Computed values

crystal & case & functional & remark & XPS chemical shift of Ni 2p3/2 from the substrate component [eV] \\
\hline
bare NiSi(010), in the setting Pnma, whose b is the shortest axis & surface Ni atom (bonded to 5 Si, and to Hf of the adsorbate; 0.2 Å below the adsorbate-free surface's top heavy atom) beside intact adsorbed HfCl4, coverage 0.89 per nm² & RPBE ΔSCF on r²SCAN+rVV10 geometries & its lab check passed, but had no case like this; the thin slab distorts; the surface is metastable, as it has a lower form & 0.11 \\